First-principles data

Crystal, Space group, Theory, Remark, Result
ZnCaSrN2, Cmcm, GGA-PBEsol, doubtful, hole mass (harmonic mean over directions) 0.788 m_e
Pb3SnBa4S8, P1, LDA, -, hole mass (harmonic mean over directions) 0.481 m_e; energy of mixing from BaSnS2 and BaPbS2 in the P21/c structure 6.717 meV/atom
Al3ScGaInN6, Cm, GGA-PBEsol, doubtful, hole mass (harmonic mean over directions) 0.795 m_e
In4Y2ScAlN8, P3m1, RPBE, -, hole mass (harmonic mean over directions) 0.601 m_e